r²SCAN on r²SCAN+rVV10 geometries gives a surface Ti atom (bonded to 5 O, and to O of the adsorbate; 0.9 Å below the adsorbate-free surface's top heavy atom; one of 2 alike) beside intact adsorbed W(CO)6 on bare, unpassivated (101) surface of the anatase polymorph of TiO2 (coverage 0.86 per nm²) a Bader charge of Ti (ground state) of 2.27 e.